DFT results

amorphous In-Zn oxide (In:Zn = 2:1), In atom (neighbours O at 2.01, 2.11, 2.13 and 2.22 Å; nearest metal In at 3.15 Å; 2.02 Å from the defect) at an O vacancy (charge +1; the missing O was bonded to 2 In and 1 Zn; nearest metals Zn at 2.0 Å, In at 2.0 Å, In at 2.0 Å, In at 3.6 Å and Zn at 3.6 Å) by HSE06 on r2SCAN geometries (remark: not checked against measurements; a learned potential made the glass; the structure isn't a minimum in HSE06; it may ionize in a larger cell; this method's Ga and In couplings were 30 to 70% too small in two measured radicals; the isotropic part lacks core polarization; this form is never the stable one in HSE06) -> ¹¹⁵In Fermi contact hyperfine coupling 170 MHz, principal hyperfine parameter A$_{ii}$ of ¹¹⁵In (smallest in magnitude) 154 MHz, principal value of A(¹¹⁵In) with the second-largest magnitude 156 MHz, ¹¹⁵In hyperfine coupling tensor principal component (largest in magnitude) 200 MHz
amorphous In-Ga-Zn oxide (In:Ga:Zn = 3:1:2), In atom (neighbours O at 2.12, 2.12 and 2.16 Å; H at 2.25 Å; nearest metal In at 3.11 Å; 1.95 Å from the defect) with the most spin in its sphere at an O vacancy holding one H (charge 0; as H on metal; the missing O was bonded to 3 In; nearest metals In at 2.0 Å, In at 2.2 Å, In at 2.4 Å, Zn at 3.4 Å and Zn at 3.5 Å) by HSE06 on r2SCAN geometries (remark: not checked against measurements; a learned potential made the glass; it may ionize in a larger cell; this method's Ga and In couplings were 30 to 70% too small in two measured radicals; the isotropic part lacks core polarization; this form is never the stable one in HSE06) -> ¹¹⁵In Fermi contact hyperfine coupling 7302 MHz, principal hyperfine parameter A$_{ii}$ of ¹¹⁵In (smallest in magnitude) 7226 MHz, principal value of A(¹¹⁵In) with the second-largest magnitude 7234 MHz, ¹¹⁵In hyperfine coupling tensor principal component (largest in magnitude) 7447 MHz